Calculated properties

At the r2SCANh level, Ba(BrO$_{3}$)$_{2}$ (Fdd2) shows a calculated direct band gap of 6.12 eV, a calculated band gap in the presence of spin-orbit coupling of 5.97 eV, a ρ$_{calc}$ of 4.03 g/cm^3 and an energy relative to competing phases of 176 meV atom⁻¹.